Computed values

formula, space group, functional, result
In2IBr, P4/mmm, r²SCAN+rVV10, density 5.49 g/cm³; energy above competing phases 57 meV/atom; cohesive energy 2.63 eV/atom
SrGeTeS, P21/m, r2SCAN, density 4.73 g/cm³; cohesive energy 3.92 eV/atom
CaPtP, P63/mmc, r²SCAN+rVV10, density 7.48 g/cm³; energy above competing phases 31 meV/atom; cohesive energy 5.20 eV/atom; states at Fermi level 0.47 per eV per atom
Cs2CeBr6, P-31m, r²SCAN+rVV10, density 3.57 g/cm³; energy above competing phases 119 meV/atom; cohesive energy 3.52 eV/atom